Simulation summary

Formula; Space group; System; Functional; Remark; Result
CrAl; P4/nmm, tetragonal; -; HSE06 hybrid DFT; -; "near-Fermi-level density of states (DOS, window half-width ≈ 0.2 eV) 0.289 states/eV per atom; Fermi velocity averaged over the Fermi surface 5.057 10⁵ m/s"
MnP-type ZrTe; Pnma; (110) surface, 6.7 Å film; DFT (PBEsol); doubtful: the cells may differ in a second way, such as a distortion that only some of them made, so their differences needn't come from the stated change; near-Fermi-level density of states (DOS, window half-width ≈ 0.2 eV) 0.716 states/eV per atom
La2Ag2O5; C2/m, monoclinic; -; DFT (PBEsol); -; "near-Fermi-level density of states (DOS, window half-width ≈ 0.2 eV) 0.280 states/eV per atom; G_H 40.69 GPa; polycrystalline Young's modulus (Hill) 108.7 GPa; ν_VRH 0.336; polycrystalline longitudinal sound velocity 4.810 km s⁻¹; transverse acoustic velocity v_T in polycrystalline form 2.389 km s⁻¹"
V4N2PAs; P-6m2, hexagonal; -; HSEsol; -; near-Fermi-level density of states (DOS, window half-width ≈ 0.2 eV) 0.466 states/eV per atom
Ir2Si; Fm-3m, cubic; -; r2SCAN+SOC; -; "near-Fermi-level density of states (DOS, window half-width ≈ 0.2 eV) 0.786 states/eV per atom; Fermi velocity averaged over the Fermi surface 6.321 10⁵ m/s"
FeRh5Ga4; P4/mmm, tetragonal; -; HSE06 hybrid DFT; -; "near-Fermi-level density of states (DOS, window half-width ≈ 0.2 eV) 0.260 states/eV per atom; spin polarization near the Fermi level -17.64 %; largest atomic spin magnetic moment 3.701 μ_B"
Au2Ag3; Fdd2, orthorhombic; -; MS-PBEl; -; near-Fermi-level density of states (DOS, window half-width ≈ 0.2 eV) 0.284 states/eV per atom
WGe2 (101); I4/mmm, tetragonal; 15.3 Å thick layer; DFT (PBEsol); -; near-Fermi-level density of states (DOS, window half-width ≈ 0.2 eV) 0.403 states/eV per atom
SrRh2Zn; R-3m, rhombohedral; -; DFT (PBEsol); -; "near-Fermi-level density of states (DOS, window half-width ≈ 0.2 eV) 0.759 states/eV per atom; Fermi velocity averaged over the Fermi surface 2.239 10⁵ m/s; G_H 32.32 GPa; polycrystalline Young's modulus (Hill) 85.56 GPa; elastic stiffness coefficient c11 217.3 GPa; elastic stiffness coefficient c12 88.34 GPa"
Ba2LaRhO6 (110); Fm-3m, cubic; 12.0 Å thick layer; HSE06 hybrid DFT; -; "near-Fermi-level density of states (DOS, window half-width ≈ 0.2 eV) 0.157 states/eV per atom; spin polarization near the Fermi level -100 %; largest atomic spin magnetic moment 1.156 μ_B"
TaVMo; -; (100)-oriented film, roughly 8 angstroms thick, using the ordered phase's crystallographic axes, outermost vanadium atoms replaced by niobium; rMS-RPBEl; -; near-Fermi-level density of states (DOS, window half-width ≈ 0.2 eV) 0.848 states/eV per atom
FeCo2Ni2 (110); I4mm, tetragonal; 5.2 Å thick layer; HSE06 hybrid DFT; -; "near-Fermi-level density of states (DOS, window half-width ≈ 0.2 eV) 0.188 states/eV per atom; spin polarization near the Fermi level 10.95 %; largest atomic spin magnetic moment 3.341 μ_B"
RhCu4Al5 (110); P4/m, tetragonal; 9.3 Å thick layer; r2SCAN meta-GGA; -; near-Fermi-level density of states (DOS, window half-width ≈ 0.2 eV) 0.318 states/eV per atom
VPd (100); Pnma, orthorhombic; 9.2 Å thick layer; r2SCAN meta-GGA; -; "near-Fermi-level density of states (DOS, window half-width ≈ 0.2 eV) 0.791 states/eV per atom; spin polarization near the Fermi level 37.90 %; largest atomic spin magnetic moment 2.361 μ_B"
Mg3AgCu2; P4/mmm; (110) surface, 4.4 Å film; TASK; doubtful; near-Fermi-level density of states (DOS, window half-width ≈ 0.2 eV) 0.442 states/eV per atom
YZrZn2; P4/mmm; (110) surface, 7.2 Å film; HISS; -; near-Fermi-level density of states (DOS, window half-width ≈ 0.2 eV) 0.865 states/eV per atom
VIr2Zn (110); P4/mmm, tetragonal; 9.9 Å thick layer; DFT (PBEsol); -; near-Fermi-level density of states (DOS, window half-width ≈ 0.2 eV) 0.625 states/eV per atom
RhPtGe2; Pmn21; (010) surface, 16.6 Å film; HSE06 hybrid DFT; -; near-Fermi-level density of states (DOS, window half-width ≈ 0.2 eV) 0.318 states/eV per atom
Hf2NiC (001); Cmcm, orthorhombic; 8.4 Å thick layer; BLYP; -; near-Fermi-level density of states (DOS, window half-width ≈ 0.2 eV) 0.728 states/eV per atom
Sc5Al3 (110); P4/mmm, tetragonal; 6.6 Å thick layer; DFT-LDA; -; near-Fermi-level density of states (DOS, window half-width ≈ 0.2 eV) 1.332 states/eV per atom
HfPt2Au; P4/mmm, tetragonal; -; DFT (PBEsol); -; "near-Fermi-level density of states (DOS, window half-width ≈ 0.2 eV) 0.263 states/eV per atom; Fermi velocity averaged over the Fermi surface 7.395 10⁵ m/s; G_H 73.57 GPa; polycrystalline Young's modulus (Hill) 198.2 GPa; elastic stiffness coefficient c11 263.7 GPa; elastic stiffness coefficient c12 217.9 GPa"
rock-salt ThC; Fm-3m; (001) surface, 13.2 Å film; r2SCAN+SOC; -; near-Fermi-level density of states (DOS, window half-width ≈ 0.2 eV) 0.336 states/eV per atom
WMo2Cr; P4mm; (110) surface, 6.5 Å film; r2SCAN meta-GGA; -; near-Fermi-level density of states (DOS, window half-width ≈ 0.2 eV) 0.790 states/eV per atom
MgAg2Cu; Fm-3m; (110) surface, 8.9 Å film; rev-vdW-DF2; -; near-Fermi-level density of states (DOS, window half-width ≈ 0.2 eV) 0.393 states/eV per atom